Computed values

Formula; Space group; Theory; Result
monoclinic SrAl2Si2O8; C2/c, monoclinic; DFT-r2SCAN; "conduction-band density-of-states effective mass 0.47 mₑ; effective conduction band density of states (300 K) 8.1e+18 cm⁻³; energy difference between the first and second conduction bands 1.64 eV; mh* 13 mₑ; density-of-states mass md* for holes 15 mₑ; effective density of states in the valence band at 300 K 1.4e+21 cm⁻³"
RbTlPbF4; I4mm, tetragonal; DFT-r2SCAN; "average Bader volume of Rb 24.7 Å³; average Bader volume of Tl 30.6 Å³; average Bader volume of Pb 23.6 Å³; average Bader volume of F 16.2 Å³"